{"formula": "P63/mmc InSe(0001) on Fm-3m YN(100)", "xc": "r2SCAN+rVV10", "ideal work of separation (W_sep) [J m⁻²]": 0.493, "minimum distance across the interface d_min [angstrom]": 3.14, "interface dipole potential [eV]": 0.698}
{"formula": "P63/mmc InSe(0001) on F-43m InP(111)B", "xc": "r2SCAN+rVV10", "ideal work of separation (W_sep) [J m⁻²]": 0.350, "minimum distance across the interface d_min [angstrom]": 2.68, "interface dipole potential [eV]": -0.270}
{"formula": "rhombohedral Y2C (0001)/cubic Li2O (111) stack", "xc": "r2SCAN+rVV10", "remark": "this method failed a lab check: work of separation", "ideal work of separation (W_sep) [J m⁻²]": 0.235}
{"formula": "hexagonal LaZn5 (10-10)/cubic Au (100) stack", "xc": "r2SCAN+rVV10", "ideal work of separation (W_sep) [J m⁻²]": 2.93, "minimum distance across the interface d_min [angstrom]": 2.47, "Φ(film) − Φ(substrate) [eV]": -1.12}
{"formula": "I-4 ZnIn2Se4(100) on P-4m2 InGaAs2(001) [zincblende (100)]", "xc": "r2SCAN+rVV10", "ideal work of separation (W_sep) [J m⁻²]": 0.496, "minimum distance across the interface d_min [angstrom]": 2.65, "interface dipole potential [eV]": 1.21}
{"formula": "Im-3m Na(110) on P42/mnm RuO2(101)", "xc": "r2SCAN+rVV10", "ideal work of separation (W_sep) [J m⁻²]": 1.99, "minimum distance across the interface d_min [angstrom]": 2.21, "Φ(film) − Φ(substrate) [eV]": -2.45}
{"formula": "hexagonal LaZn5 (10-10)/cubic NiAl (110) stack", "xc": "r2SCAN+rVV10", "ideal work of separation (W_sep) [J m⁻²]": 2.33, "minimum distance across the interface d_min [angstrom]": 2.37, "Φ(film) − Φ(substrate) [eV]": -0.686}
{"formula": "tetragonal Si3Ge (110) [diamond structure (100)]/tetragonal Cu2HgGeS4 (001) stack", "xc": "r2SCAN+rVV10", "ideal work of separation (W_sep) [J m⁻²]": 1.57, "minimum distance across the interface d_min [angstrom]": 2.15, "interface dipole potential [eV]": 0.0117}